At the r2SCAN with HSE06 band edges level, Mg<sub>i</sub> in LiNbO3-type lithium tantalate (remark: a lower state may be missing; the guest may have taken a host atom's site) shows a zero-phonon line (ZPL) for hole capture at q = +1 of 5.00 eV, a reorganization energy for hole capture by the q = +1 defect of 0.89 eV, an average phonon energy ⟨ħω⟩ for hole trapping at a defect of charge +1 of 88 meV, a lower limit on the Huang–Rhys factor for hole capture by a center of charge +1 of 10.2, a ΔE<sub>b</sub> (classical, nonradiative hole capture, q = +1) of 4.74 eV and an emission FWHM at 300 K for hole capture in charge state +1 of 0.68 eV.